reaction MoCp(CO)2(NO)* + O* → Mo(cyclo[CCHCHCHCH])(CO)2(NO)* + OH* on Mo(321) precovered with 10.8 O per nm², 1.67 nm² cell by r2SCAN+rVV10//rev-vdW-DF2 (remark: the same calculation in rev-vdW-DF2 missed its lab check on clean surfaces' barriers; the clean surface's cell may differ in width) → TS energy shift, covered minus clean surface, gas-referenced 4.95 eV
the reaction N2H4* → NH2NH* + H* on Ru(10-15) precovered with 1.8 PhEt per nm², 1.69 nm² cell, PhEt: ethylbenzene by optB88-vdW//rev-vdW-DF2 (remark: the same calculation in rev-vdW-DF2 missed its lab check on clean surfaces' barriers; the clean surface's cell may differ in width) → TS energy shift, covered minus clean surface, gas-referenced 0.56 eV
decomposition of adsorbed RhCl(CO)<sub>2</sub> to adsorbed RhCl(CO) and adsorbed CO on Rh(211) with 3.7 preadsorbed Si atoms per nm², 1.07 nm² cell by rev-vdW-DF2 (remark: this method missed its lab check on clean surfaces' barriers; the clean surface's value is doubtful) → TS energy shift, covered minus clean surface, gas-referenced -0.10 eV